First-principles data

orthorhombic LaRu$_{2}$GeN (Cmcm) | DFT-r2SCAN | T$_{c}$ (μ* = 0.10): 0.80 K | T$_{c}$ (μ* = 0.16): 0.10 K
rhombohedral calcium zirconium borate (R-3), at 300 kelvin | DFT-r2SCAN | frequency at 50% cumulative lattice thermal conductivity for 100 nm grains: 101 cm⁻¹ | frequency at 90% cumulative lattice thermal conductivity for 100 nm grains: 224 cm⁻¹